DFT results

| compound | symmetry | case | functional | remark | result |
|---|---|---|---|---|---|
| o-hafnium oxide | Pca2_1, no. 29 | Sc_Hf defect, spin state with total moment 2 μB for defect charge +1 and 1 μB for defect charge 0 | HSE | the same atoms are lower as another defect; such values missed their lab check | effective phonon frequency ħΩ for charge state +1 in the +1/0 configuration coordinate diagram 26 meV; reorganisation energy λ for q = 0, starting at the q = +1 equilibrium geometry 1.26 eV; electron–phonon coupling strength (Huang–Rhys factor) in charge state 0, from the geometry of charge state +1 37; effective phonon frequency ħΩ for charge state 0 in the +1/0 configuration coordinate diagram 29 meV; 0 K emission peak width (FWHM) for capture of a CBM electron by the +1 charge state 0.52 eV |
| ordered Hf0.5Zr0.5O2 | Pc, no. 7 | Cr_Hf defect, spin state with total moment 1 μB for defect charge +1 and 2 μB for defect charge 0 | r²SCAN | such values missed their lab check | effective phonon frequency ħΩ for charge state +1 in the +1/0 configuration coordinate diagram 30 meV; reorganisation energy λ for q = 0, starting at the q = +1 equilibrium geometry 1.12 eV; electron–phonon coupling strength (Huang–Rhys factor) in charge state 0, from the geometry of charge state +1 32; effective phonon frequency ħΩ for charge state 0 in the +1/0 configuration coordinate diagram 29 meV; 0 K emission peak width (FWHM) for capture of a CBM electron by the +1 charge state 0.53 eV |
| diamond cubic Si | Fd-3m | Ge on Si's site next to Zn on Si's site, net spin 2 μB at charge 0 and 1 μB at charge -1 | HSE | the spin is unsure; such values missed their lab check | effective phonon frequency ħΩ for charge state 0 in the 0/-1 configuration coordinate diagram 23 meV; reorganisation energy λ for q = -1, starting at the q = 0 equilibrium geometry 0.13 eV; electron–phonon coupling strength (Huang–Rhys factor) in charge state -1, from the geometry of charge state 0 4.9; effective phonon frequency ħΩ for charge state -1 in the 0/-1 configuration coordinate diagram 27 meV; 0 K emission peak width (FWHM) for capture of a CBM electron by the 0 charge state 0.11 eV |
| magnesium oxide | - | Na_Mg defect, spin state with total moment 1 μB for defect charge 0 and 0 μB for defect charge -1 | HISS | such values missed their lab check | effective phonon frequency ħΩ for charge state 0 in the 0/-1 configuration coordinate diagram 57 meV; reorganisation energy λ for q = -1, starting at the q = 0 equilibrium geometry 1.49 eV; electron–phonon coupling strength (Huang–Rhys factor) in charge state -1, from the geometry of charge state 0 21; effective phonon frequency ħΩ for charge state -1 in the 0/-1 configuration coordinate diagram 64 meV; 0 K emission peak width (FWHM) for capture of a CBM electron by the 0 charge state 0.76 eV |
| zinc-blende Si0.5Ge0.5 | F-43m, no. 216 | B_Ge-V_Ge associate, ordered-alloy cell, N↑ − N↓ equivalent to 1 μB with defect charge 0 and 0 μB with defect charge -1 | DD-r2SCAN | the same atoms are lower as another defect; the spin is unsure; a lower electronic state was found; such values missed their lab check | effective phonon frequency ħΩ for charge state 0 in the 0/-1 configuration coordinate diagram 15 meV; reorganisation energy λ for q = -1, starting at the q = 0 equilibrium geometry 0.26 eV; electron–phonon coupling strength (Huang–Rhys factor) in charge state -1, from the geometry of charge state 0 24; effective phonon frequency ħΩ for charge state -1 in the 0/-1 configuration coordinate diagram 11 meV; 0 K emission peak width (FWHM) for capture of a CBM electron by the 0 charge state 0.10 eV |
| monoclinic zirconia | - | Ga_Zr defect, total magnetic moment 2 μB for q = +1 and 1 μB for q = 0, metastable configuration at q = 0 | DD-r2SCAN | the same atoms are lower as another defect; such values missed their lab check | effective phonon frequency ħΩ for charge state +1 in the +1/0 configuration coordinate diagram 29 meV; reorganisation energy λ for q = 0, starting at the q = +1 equilibrium geometry 1.47 eV; electron–phonon coupling strength (Huang–Rhys factor) in charge state 0, from the geometry of charge state +1 43; effective phonon frequency ħΩ for charge state 0 in the +1/0 configuration coordinate diagram 30 meV; 0 K emission peak width (FWHM) for capture of a CBM electron by the +1 charge state 0.50 eV |
| diamond (carbon) | - | Ge_C-Mg_C associate, spin state with total moment 1 μB for defect charge +1 and 0 μB for defect charge 0 | r²SCAN | it has rearranged away from the named sites; such values missed their lab check | effective phonon frequency ħΩ for charge state +1 in the +1/0 configuration coordinate diagram 87 meV; reorganisation energy λ for q = 0, starting at the q = +1 equilibrium geometry 0.05 eV; electron–phonon coupling strength (Huang–Rhys factor) in charge state 0, from the geometry of charge state +1 0.53; effective phonon frequency ħΩ for charge state 0 in the +1/0 configuration coordinate diagram 97 meV; 0 K emission peak width (FWHM) for capture of a CBM electron by the +1 charge state 0.17 eV |
| wurtzite AlN | P63mc | Au on Al's site, net spin 2 μB at charge +2 and 3 μB at charge +1 | r²SCAN | one charge would lose its carrier to a band; such values missed their lab check | effective phonon frequency ħΩ for charge state +2 in the +2/+1 configuration coordinate diagram 17 meV; reorganisation energy λ for q = +1, starting at the q = +2 equilibrium geometry 0.58 eV; electron–phonon coupling strength (Huang–Rhys factor) in charge state +1, from the geometry of charge state +2 19; effective phonon frequency ħΩ for charge state +1 in the +2/+1 configuration coordinate diagram 22 meV; 0 K emission peak width (FWHM) for capture of a CBM electron by the +2 charge state 0.43 eV |
| InGaZnO4 | P2/m | Sn on Ga's site next to a vacancy of Ga, with its cations ordered, net spin 1 μB at charge +1 and 2 μB at charge 0, in a metastable form at charge +1 | HSE | may be a broken-symmetry spin state; one charge is never the lowest (negative U); the spin is unsure; such values missed their lab check | effective phonon frequency ħΩ for charge state +1 in the +1/0 configuration coordinate diagram 26 meV; reorganisation energy λ for q = 0, starting at the q = +1 equilibrium geometry 0.98 eV; electron–phonon coupling strength (Huang–Rhys factor) in charge state 0, from the geometry of charge state +1 28; effective phonon frequency ħΩ for charge state 0 in the +1/0 configuration coordinate diagram 29 meV; 0 K emission peak width (FWHM) for capture of a CBM electron by the +1 charge state 0.42 eV |
| θ-alumina | - | Mg_Al defect, 6-coordinate Al site, mean Al–O bond length 1.93 Å, spin-only moments 2 μB (charge +1) and 1 μB (charge 0) | HISS | such values missed their lab check | effective phonon frequency ħΩ for charge state +1 in the +1/0 configuration coordinate diagram 55 meV; reorganisation energy λ for q = 0, starting at the q = +1 equilibrium geometry 1.64 eV; electron–phonon coupling strength (Huang–Rhys factor) in charge state 0, from the geometry of charge state +1 24; effective phonon frequency ħΩ for charge state 0 in the +1/0 configuration coordinate diagram 63 meV; 0 K emission peak width (FWHM) for capture of a CBM electron by the +1 charge state 0.79 eV |
| beta-silicon nitride | P6_3/m, no. 176 | Mg_Si-H_i associate, total magnetic moment 1 μB for q = 0 and 0 μB for q = -1, metastable configuration at q = -1 | HSE | such values missed their lab check | effective phonon frequency ħΩ for charge state 0 in the 0/-1 configuration coordinate diagram 66 meV; reorganisation energy λ for q = -1, starting at the q = 0 equilibrium geometry 0.89 eV; electron–phonon coupling strength (Huang–Rhys factor) in charge state -1, from the geometry of charge state 0 11; effective phonon frequency ħΩ for charge state -1 in the 0/-1 configuration coordinate diagram 76 meV; 0 K emission peak width (FWHM) for capture of a CBM electron by the 0 charge state 0.66 eV |
| cubic yttrium oxide | Ia-3, no. 206 | Sc_Y defect, 6-coordinate Y site, mean Y–O bond length 2.28 Å, spin-only moments 1 μB (charge +1) and 0 μB (charge 0) | HISS | such values missed their lab check | effective phonon frequency ħΩ for charge state +1 in the +1/0 configuration coordinate diagram 33 meV; reorganisation energy λ for q = 0, starting at the q = +1 equilibrium geometry 1.52 eV; electron–phonon coupling strength (Huang–Rhys factor) in charge state 0, from the geometry of charge state +1 37; effective phonon frequency ħΩ for charge state 0 in the +1/0 configuration coordinate diagram 38 meV; 0 K emission peak width (FWHM) for capture of a CBM electron by the +1 charge state 0.59 eV |
| aluminum arsenide | - | V_As defect, spin state with total moment 1 μB for defect charge +2 and 0 μB for defect charge +1 | HSE | one charge is never the lowest (negative U); such values missed their lab check | effective phonon frequency ħΩ for charge state +2 in the +2/+1 configuration coordinate diagram 16 meV; reorganisation energy λ for q = +1, starting at the q = +2 equilibrium geometry 0.67 eV; electron–phonon coupling strength (Huang–Rhys factor) in charge state +1, from the geometry of charge state +2 37; effective phonon frequency ħΩ for charge state +1 in the +2/+1 configuration coordinate diagram 18 meV; 0 K emission peak width (FWHM) for capture of a CBM electron by the +2 charge state 0.23 eV |
| bixbyite In2O3 | Ia-3 | Cd on In's site, on the In site with 6 O neighbours at a mean 2.19 Å, net spin 1 μB at charge 0 and 0 μB at charge -1 | r²SCAN | such values missed their lab check | effective phonon frequency ħΩ for charge state 0 in the 0/-1 configuration coordinate diagram 34 meV; reorganisation energy λ for q = -1, starting at the q = 0 equilibrium geometry 0.52 eV; electron–phonon coupling strength (Huang–Rhys factor) in charge state -1, from the geometry of charge state 0 11; effective phonon frequency ħΩ for charge state -1 in the 0/-1 configuration coordinate diagram 37 meV; 0 K emission peak width (FWHM) for capture of a CBM electron by the 0 charge state 0.40 eV |
| antiferrodistortive strontium titanate | - | Al_Ti defect, spin state with total moment 2 μB for defect charge +1 and 1 μB for defect charge 0 | HSE | one charge is never the lowest (negative U); depends on the cell's size; may include a distortion of the host itself; such values missed their lab check | effective phonon frequency ħΩ for charge state +1 in the +1/0 configuration coordinate diagram 27 meV; reorganisation energy λ for q = 0, starting at the q = +1 equilibrium geometry 1.31 eV; electron–phonon coupling strength (Huang–Rhys factor) in charge state 0, from the geometry of charge state +1 35; effective phonon frequency ħΩ for charge state 0 in the +1/0 configuration coordinate diagram 32 meV; 0 K emission peak width (FWHM) for capture of a CBM electron by the +1 charge state 0.52 eV |
| zinc oxide | - | As_O defect, total magnetic moment 0 μB for q = +5 and 1 μB for q = +4, metastable configuration at q = +5 | r²SCAN | it has rearranged away from the named sites; one charge is never the lowest (negative U); the same atoms are lower as another defect; an unsure charge correction; one vibration describes it poorly; such values missed their lab check | effective phonon frequency ħΩ for charge state +5 in the +5/+4 configuration coordinate diagram 35 meV; effective phonon frequency ħΩ for charge state +4 in the +5/+4 configuration coordinate diagram 17 meV |
| α-quartz SiO2 | P3221 | Ga on Si's site next to Zr on Si's site, net spin 2 μB at charge +1 and 1 μB at charge 0, in a metastable form at charge 0 | HSE | it has rearranged away from the named sites; the same atoms are lower as another defect; one vibration describes it poorly; such values missed their lab check | effective phonon frequency ħΩ for charge state +1 in the +1/0 configuration coordinate diagram 30 meV; electron–phonon coupling strength (Huang–Rhys factor) in charge state 0, from the geometry of charge state +1 76; effective phonon frequency ħΩ for charge state 0 in the +1/0 configuration coordinate diagram 34 meV; 0 K emission peak width (FWHM) for capture of a CBM electron by the +1 charge state 0.50 eV |